DFT results

At the DFT-PBEsol level, In4Al2N3As3 [P3m1] (at 1.5 GPa) shows an electronic DOS in a window of about ±0.4 eV centered on the Fermi energy of 0.136 states/eV per atom. At the HISS level, URh5Al2 [I4/mmm] shows a calculated energy gap of 0.00 eV. At the DFT (LDA) level, Al3 N4 Sc1 [R3m, #160] ((11-20) plane strained biaxially by -1.5%) shows a calculated smallest direct gap of 3.146 eV. At the mBEEF level, Ho1 I1 O4 Y2 [P4/mmm, #123] shows an electron band mass of 0.92 mₑ. At the r²SCAN-L level, ZrTiPd2Cu2Al2 [P-4m2] (+2.25% uniaxial strain along [001]) shows a cell volume per atom of 15.2 A^3/atom. At the DFT (r2SCAN) level, Cl3 F1 Fe1 Tl2 [Immm, #71] (remark: not the ground state) shows a largest on-site spin moment of 3.510 μB. At the hybrid DFT (HSE06) level, RbScS2 [P63/mmc] (on the lattice of CsScS2) shows a calculated energy gap of 2.81 eV. At the MACE-MPA-0 (machine-learned potential) level, In2Sn7 [P-31m] shows an elastic stiffness c44 of 5.76 GPa, a VRH Poisson's ratio of 0.430, a longitudinal sound velocity v<sub>l</sub> (polycrystalline) of 2.717 km s⁻¹, a v<sub>t</sub> (polycrystal) of 0.951 km s⁻¹ and a Debye temperature from elastic wave velocities of 106.6 K.